DFT results

OH/H co-terminated Si(100)-(2×1), one of each per dimer, OH aligned on one side of the row, one impact of a neutral 25 eV Ar atom, incidence along the normal, b = 0.97 Å to H at height 2.0 Å above the top and b = 0.73 Å to O at height 1.5 Å above the top, aimed 0.1 Å from the highest Si atom, slab at 0 K by r2SCAN molecular dynamics (remark: the total energy wasn't well conserved; one trajectory, not a mean) -> residual kinetic energy of the retained atoms when the run ends at 403 fs 5.50 eV, net potential energy gained by the end of the 403 fs simulation 11.34 eV, final energy loss to the surrounding solid through damping after 403 fs 7.94 eV